Computed values

[mBEEF] Sc2MnRh3 in #164 (remark: doubtful: it includes the strain energy of another functional's geometry): enthalpy of formation = -0.93 eV per atom
[GGA-PBEsol] CoNiCu in #107: theoretical energy gap = 0.00 eV
[r²SCAN] Mg3NbO4 in Cmmm (remark: doubtful: the cells may be in different spin or electronic states, so their differences needn't come from the stated change): unit-cell parameter c = 2.895 Å
[r²SCAN] YScIn2N4 in #160: electron effective mass = 0.42 m0